InGaZnO4 in the amorphous phase, Zn atom (bonded to 5 O; 2.47 Å from the defect) at interstitial H (charge -1; as a hydroxyl; nearest metals Zn at 2.4 Å, Zn at 2.4 Å, Zn at 2.5 Å, In at 2.7 Å and Ga at 2.8 Å)
functional: r²SCAN
remark: not checked against measurements; a learned potential made the glass; metals trap two of the electrons, and in HSE06 such forms are almost never as stable as charge +1; includes a lasting rearrangement of the glass; without the cell's charged background, about 0.2 eV higher per unit of positive charge; with the core hole its sign may differ
initial-state chemical shift of the Zn 1s binding energy from its mean in the defect-free film: 0.08 eV
initial-state ΔBE(Zn 1s) vs. the same atom without the defect: 0.10 eV